With DFT-PBE, we obtain for the (10-10) surface of Sn3PtTe8 in P-3m1 (3.7 Å film) a density of states within about 0.2 eV of the Fermi level of 0.247 states/eV per atom.
Calculations on InAl₄P₃As₂ in Cm with PBE+D4 (remark: doubtful: it includes the strain energy of another functional's geometry) yield a formation energy of -0.5 eV/atom.
With r2SCAN+D3(BJ)-ATM, we obtain for the Si₄CGe₃(010) surface in Cm (thickness t = 7.3 Å) (remark: doubtful: it includes the strain energy of another functional's geometry) a surface energy of 1.2 J/m2.
Calculations on the (11-20) surface of NaNbSe2 in P63/mmc (5.3 Å film) with DFT-PBEsol yield a mean distance to the nearest neighbour of 2.609 Å, a distance between the film's outermost nuclei of 3.960 Å and a shortest distance between two atoms of 2.452 Å.
With AM05, we obtain for the TiZr₂N₃(10-10) surface in P-3m1 (thickness t = 11.0 Å) a density of states within about 0.2 eV of the Fermi level of 0.379 states/eV per atom.
With PET-MAD-S 1.6 (machine-learned potential), we obtain for the Y_La defect in KLaSiS₄ in P2₁/m (1 of 4 replaced) a substitution energy of 0.4 eV.
Calculations on a sheet of In2SbI in P63mc (3 layers) with HSE06@PBE yield a theoretical band gap of 0.7 eV.
With DFT-PBE, we obtain for the Cuᵢ[0] defect in 2H-PbI₂ (-3% biaxial strain in the (0001) plane, 27-atom supercell) a theoretical widest gap near the Fermi level of 0.976 eV and a theoretical gap between filled and empty levels of 0.000 eV. In the lab, undoped PbI2 (P-3m1) shows a band gap of 2.32 eV (298 K, direct).
With HSE06@PBE, we obtain for AlN a theoretical widest gap near the Fermi level of 5.376 eV and a theoretical gap between filled and empty levels of 5.376 eV. Measurements on it find a band gap of 6.2 eV (2H, 300 K).
With DFT-PBE, we obtain for the L10 MgIn(110) surface (thickness t = 13.9 Å) a mean distance to the nearest neighbour of 3.172 Å, a distance between the film's outermost nuclei of 11.84 Å and a shortest distance between two atoms of 3.157 Å.
With DFT-PBE, we obtain for a neutral K vacancy in K2RuMoO6 in P4/mmm (30-atom cell) a mean outward shift of the defect site's first shell of neighbours of -0.001 Å and a largest shift of a host atom of 0.040 Å.
With GW (G0W0@PBE), we obtain for MoSe₂ in Cm a theoretical band gap of 1.0 eV. Experimentally, MoSe2 (2H, P63/mmc) has a band gap of 1.1 eV (indirect).
With HSE06+D3(BJ), we obtain for inverse spinel MgGa₂O₄ in Imma a theoretical widest gap near the Fermi level of 4.550 eV and a theoretical gap between filled and empty levels of 4.550 eV.
With HSEsol, we obtain for the In_Sb[0] defect (site 1 of 2) in a sheet of ScInSb₂Te₆ (20 atoms/cell) (remark: doubtful) an electron affinity of 4.6 eV.
With RPBE, we obtain for the Nb_W defect (site 3 of 3) in W₃MoO₁₂ in P4 (1 of 6 replaced) (remark: doubtful: it includes the strain energy of another functional's geometry) a substitution energy of -0.1 eV.
Calculations on KNaLi6Pb2O8 in P1 with r2SCAN+rVV10 yield a formation energy of -1.7 eV/atom.
Calculations on K₂WCl₆ in Fm-3m with DFT-PBE yield a formation energy of -1.4 eV/atom. Experiment gives it a formation enthalpy of -1380 kJ/mol (single crystal, 298 K).
With DFT-r2SCAN, we obtain for NaLiCO₃ in C2/m an electron effective mass of 0.69 m_e.
Calculations on the In_Cd defect in cubic CdSe in F-43m (1 of 16 replaced) with DFT-PBEsol (remark: doubtful) yield a net spin moment of the cell of 0.499 μB and a largest spin moment on one atom of 0.087 μB.
With rev-vdW-DF2, we obtain for the LiAuSn₂(10-10) surface in P-3m1 (thickness t = 3.8 Å) a density of states within about 0.2 eV of the Fermi level of 0.447 states/eV per atom.
With DFT-PBE, we obtain for a (110) slab of orthorhombic tridymite (SiO₂) in C222₁ (thickness t = 4.4 Å) a surface energy of 0.5 J/m2. In the lab, SiO2 (phase not stated) shows a mean surface energy of 0.287 J/m² (surface free energy in vacuo).
With HSEsol, we obtain for the Hᵢ[0] defect in ScInAlN₃ in P3m1 (24 atoms/cell) a theoretical widest gap near the Fermi level of 2.542 eV and a theoretical gap between filled and empty levels of 0.000 eV.
Calculations on the Ga₄P₂AsSb(010) surface in Cm (thickness t = 10.0 Å) with PET-OMat-S (machine-learned potential) yield a surface energy of 0.5 J/m2.
Calculations on TiSiN₂O in Cm with MACE-MPA-0 (machine-learned potential) yield a formation energy of -1.8 eV/atom.
Calculations on a (010) slab of Y₃Sc₂InN₆ (film thickness ca. 7 Å, Miller indices {110} in the underlying tetragonal lattice, Al substitution at the outermost Y positions) with DFT-HSE06 (remark: doubtful: the step to a band edge, which was taken from another method's bands, may not hold here) yield an electron affinity of 4.3 eV.
With DFT-PBE, we obtain for the VCoCu(100) surface in I4mm (thickness t = 4.5 Å) a density of states within about 0.2 eV of the Fermi level of 1.182 states/eV per atom, a spin polarisation near the Fermi level of -17.35 % and a largest spin moment on one atom of 1.203 μB.
With DFT-r2SCAN, we obtain for the O_N defect (site 4 of 4) in Ta₃Mo₃N₄ in P4mm (doped with 5% oxygen) a density of states within about 0.4 eV of the Fermi level of 0.296 states/eV per atom.
With TPSS, we obtain for the Zn_Ca[0] defect in Ca₂ZnN₂ in I4/mmm (25 atoms per supercell, pure elements as reference) (remark: doubtful: it includes the strain energy of another functional's geometry) a formation energy of 2.9 eV.
Calculations on the NbCo₂SbS₂(100) surface in Pmn2₁ (thickness t = 3.6 Å) with DFT-PBEsol yield a mean distance to the nearest neighbour of 2.230 Å, a distance between the film's outermost nuclei of 2.916 Å and a shortest distance between two atoms of 2.150 Å.
With DFT-PBEsol, we obtain for Zn₂SnGeP₄ in I-4 a density of 4.411 g/cm³, a mean distance to the nearest neighbour of 2.367 Å, a lattice constant a of 5.524 Å, a lattice constant c of 11.01 Å, a mean distance from Sn to its 4 nearest neighbours of 2.506 Å and a mean distance from Ge to its 4 nearest neighbours of 2.342 Å.
Calculations on Al₅P₃As₂ in R3m with DFT-PBEsol yield a lattice constant a of 3.927 Å, a lattice constant c of 48.10 Å, a density of 2.929 g/cm³, a mean distance to the nearest neighbour of 2.386 Å and a shortest distance between two atoms of 2.370 Å.
With DFT-PBE, we obtain for a nanosheet of Mo₂SeS₃ in Cm (number of layers: 2) (remark: doubtful) an electron affinity of 3.9 eV.